Computed values

Formula; Symmetry; System; Method; Remark; Result
pristine W(110); -; "surface W atom (bonded to 10 W, and to 3 C of the adsorbate; 0.1 Å above the adsorbate-free surface's top heavy atom) beside intact adsorbed benzaldehyde, coverage 0.88 per nm²"; PBEsol ΔSCF on r2SCAN+rVV10 geometries; its lab check passed, but had no case like this; "W 4f7/2 BE (vs. E_F, one-point calibration to experiment) 31.27 eV; W 4f7/2 CLS relative to the substrate component -0.12 eV"
V2N; P-31m; Pd substituting for vanadium, rich limits set by the pure elements or spontaneous vacancies, ignoring other compounds; PBEsol on r2SCAN geometries; not checked against measurements; "defect formation energy of dissolved Pd, V-rich chemical potentials, bulk Pd reference 2.97 eV; defect formation energy of dissolved Pd, N-rich chemical potentials, bulk Pd reference 1.29 eV"
α-cristobalite SiO2(101) surface with 2.4 OSi(CH3)3 and 2.4 OH groups per nm²; -; "C atom (in a molecule with no bond to the surface; bonded to H and 2 N) of intact adsorbed imidazole, coverage 0.61 per nm²"; PBEsol ΔSCF on r2SCAN+rVV10 geometries; "not checked against measurements; one of several forms of this termination"; core-level C 1s binding-energy shift (relative to C bonded to H and 2 N in gaseous imidazole) -0.83 eV
bare hexagonal La2O3(0001); -; ordered monolayer of the amine C6H7N (R-NH2 → RNH2*, R = phenyl), 3.74 molecules per nm², 2 per cell; rev-vdW-DF2; -; "average number of bonds anchoring the adsorbate to the surface 1 per molecule; average adsorbate–substrate bond length d(N–La) 2.87 Å"
gas-phase ligand exchange PtH2(MeCp)(CH3) + BH3 → PtH3(MeCp) + BH2CH3; -; -; ωB97X-D3(BJ); -; "r(Pt–H) for the bond formed in the first product 1.55 Å; Mayer bond order between the newly bonded Pt and H atoms in the first product 0.88; Hirshfeld stockholder charge on the first product's platinum atom 0.25 e; B-C distance (new bond, second product) 1.56 Å; MBO of the newly formed B–C bond in product 2 1.16; charge on the boron centre in the second product by Hirshfeld partitioning 0.18 e"
gaseous Ir(Me-amd)(C2H4)2; -; name: (N,N'-dimethylacetamidinato)bis(ethylene)iridium; binary-encounter-Bethe (BEB) theory on G0W0 levels//ωB97X-D3(BJ); not checked against measurements; "σ_ion (total, electron impact, 8 eV) 0.395 Å²; σ_ion (total, electron impact, 10 eV) 2.03 Å²; σ_ion (total, electron impact, 12 eV) 4.22 Å²; σ_ion (total, electron impact, 15 eV) 8.38 Å²; σ_ion (total, electron impact, 20 eV) 16.3 Å²; σ_ion (total, electron impact, 30 eV) 27.3 Å²"
interstitial B at the tetragonal WSi2(110)/N-terminated TiN(111) interface; -; one solute atom per 0.71 nm², matched at 4:9 surface cells, rotated by 0.2°, TiN strained by 1.2% and 0.4%; r²SCAN; "not checked against measurements; an idealized interface, with no sites tried inside the TiN; the fracture surfaces are metastable"; interstitial-solute segregation energy to the WSi2 fracture surface from bulk WSi2 (negative for favorable segregation) -2.65 eV
N_Si–H complex near the Si(001)/HfO2 interface; -; 8.2 Å into the Si from interface 2, the lower (001) face of Si against HfO2; r²SCAN; "one site in one model; shallow levels aren't counted; the passivant doesn't stay bonded at the defect"; equilibrium charge state for any Fermi level position in the Si gap 0.00 e
polar o-Hf0.5Zr0.5O2 with 6.25% of the cations replaced by Sr and 3.12% of the O sites left vacant as compensation; -; (111) film at -2% biaxial strain, one quasi-random Hf15Zr15Sr2O62 cell, uniform polarization reversal with the polar and spacer layers swapping roles; r2SCAN+rVV10; not checked against measurements; "polarisation switching barrier 71.1 meV per formula unit; energy difference between the reversed and initial states at fixed dopant positions 67.2 meV per formula unit; P_s = ΔP/2 along the c axis 47.0 μC cm⁻²; out-of-plane spontaneous polarisation 28.0 μC cm⁻²"
borosilicate glass with four B to 15 Si (modelled as Si30B8O72); -; one H2O molecule, at one cell's bottleneck, in a ring of 6 Si, 2 B and 8 O atoms, centred 2.18 Å from the nearest atom of the undisturbed glass, closest contact H to O 1.62 Å; PBE0-D3(BJ) on r2SCAN+rVV10 geometries; "not checked against measurements; the glass is a bond-switching model"; "activation energy of permeability (peak of the lowest-barrier path across the glass, gas-phase reference) 0.45 eV; E_TS − E_min for diffusion (TS: highest point of the easiest path through the glass, min: lowest-energy site) 0.97 eV"
amorphous Ga-Zn-O with Ga:Zn = 1:2; -; "Zn atom (bonded to 4 O; 3.60 Å from the defect) at an O vacancy (charge +2; the missing O was bonded to 2 Ga and 1 Zn; nearest metals Zn at 2.8 Å, Ga at 2.9 Å, Ga at 3.0 Å, Zn at 3.0 Å and Ga at 3.3 Å)"; r²SCAN; "such values missed their lab check; a learned potential made the glass; includes a lasting rearrangement of the glass; the sign means little, as η is near 1"; "⁶⁷Zn quadrupole coupling C_Q (eQV_zz/h) -19.9 MHz; EFG asymmetry parameter η 0.97"
surface reaction CH3CH(CH3)OH_ads → CH3C(CH3)OH_ads + H_ads on Ir(111) with 2.9 × 10¹⁴ cm⁻² of preadsorbed CH2CHCH2; -; 1.03 nm² cell; RPBE//rev-vdW-DF2; the layer rearranges into a higher form than its reference, and a lower one may exist; "transition-state level on the energy profile, with the gas-phase reactant as zero 2.27 eV; transition-state destabilisation relative to the clean surface, both energies referenced to the gas (positive = less stable) 1.29 eV"